Computed values

compound & space group & theory & result \\
\hline
NaTi$_{12}$B$_6$O$_6$N$_6$ & P-62m & DFT (r2SCAN) & total magnetic moment per atom 0.00 μB per atom \\
ScZr$_2$N$_3$ & Pnma & DFT (r2SCAN) & volume 11.8 A^3/atom \\